Computed values

Q: What does r2SCAN+rVV10 give for tetragonal Sn(101)/orthorhombic TaVO$_5$(010) (remark: this method failed a lab check: work of separation)?
A: The work per unit area to separate the interface into two free surfaces is 0.60 J/m².